{"compound": "reaction [Y(H2O)8]³⁺ + C10H12N2O8⁴⁻ = [Y(C10H12N2O8)(H2O)2]⁻ + 6 H2O in water", "system": "ligand, in any protonation state: ethylenediaminetetraacetate", "method": "PBE0-D3(BJ)/SMD//B3LYP-D4 with no outer waters", "remark": "the same calculation in ωB97M-V/SMD missed its lab check; the method's mean absolute error on like measurements is 10.0 log units", "log stability constant (log₁₀ K) at 25 °C": 49.9}
{"compound": "reaction [Ga(NH2OH)2(H2O)4]³⁺ + NH2OH ⇌ [Ga(NH2OH)3(H2O)3]³⁺ + H2O in aqueous solution", "system": "ligand, in any protonation state: hydroxylamine", "method": "PBE0-D3(BJ)/SMD//B3LYP-D4 with 12 explicit outer waters", "remark": "the same calculation in ωB97M-V/SMD missed its lab check; the method's mean absolute error on like measurements is 3.3 log units", "log stability constant (log₁₀ K) at 25 °C": 0.8}
{"compound": "the aqueous equilibrium [Ba(H2O)9]²⁺ + H2PO4⁻ ⇌ [Ba(H2PO4)(H2O)7]⁺ + 2 H2O", "system": "ligand, in any protonation state: phosphate", "method": "ωB97M-V/SMD//B3LYP-D4 with 12 explicit outer waters", "remark": "this method missed its lab check; the method's mean absolute error on like measurements is 2.5 log units", "log stability constant (log₁₀ K) at 25 °C": -3.6, "standard reaction free energy ΔG° at 25 °C [kJ/mol]": 20.3}
{"compound": "the aqueous equilibrium [Pd(SO4)(H2O)3] + SO4²⁻ ⇌ [Pd(SO4)2(H2O)2]²⁻ + H2O", "system": "ligand, in any protonation state: sulfate", "method": "PBE0-D3(BJ)/SMD//B3LYP-D4 with 12 explicit outer waters", "remark": "the same calculation in ωB97M-V/SMD missed its lab check; the method's mean absolute error on like measurements is 3.3 log units", "log stability constant (log₁₀ K) at 25 °C": -2.4}